DFT results

formula	space group	system	method	result
HfSnO$_4$	Cmmm	temperature: 300	r2SCAN	lattice thermal conductivity along c at 300 K by the Boltzmann equation in r2SCAN 46.78 W/(m K)
Mn$_3$Ta$_2$O$_8$	I4$_1$/a	-	r2SCAN+U	bulk modulus 137 GPa
Cs$_4$Pb$_3$Sn	P$\bar{4}$3n	temperature: 300	Boltzmann equation in PET-MAD, on a structure that the potential relaxed and DFT didn't	mean lattice thermal conductivity at 300 K by the Boltzmann equation in a learned potential 0.20 W/(m K); lattice thermal conductivity in its best direction at 300 K by the Boltzmann equation in a learned potential 0.20 W/(m K); lattice thermal conductivity in its worst direction at 300 K by the Boltzmann equation in a learned potential 0.20 W/(m K); ratio of the best direction's lattice thermal conductivity to the worst's at 300 K by the Boltzmann equation in a learned potential 1.00; mean lattice thermal conductivity with one isotope of each element at 300 K by the Boltzmann equation in a learned potential 0.20 W/(m K); mean width of the phonons, as a share of their frequency, at 300 K by the Boltzmann equation in a learned potential 5.70 %
NaAlF$_4$	Cmcm	(010)-oriented surface	r2SCAN+rVV10	ionization energy 8.22 eV